Simulation summary

r2SCAN-D4//ωB97X-D3(BJ) run on gas-phase dissociative electron attachment e⁻ + Zr(MeCp)2(OMe) → Zr(MeCp)(OMe)⁻ + MeCp (remark: not checked against measurements; a ground state's spin is unsure) finished: thermochemical threshold energy at 0 K = 3.81 eV